Simulation summary

| compound | space group | method | remark | E$_{form}$ [eV/atom] |
|---|---|---|---|---|
| PbCdK$_2$ | Cmcm | PBEsol+D3 | doubtful: it includes the strain energy of another functional's geometry | -0.15 |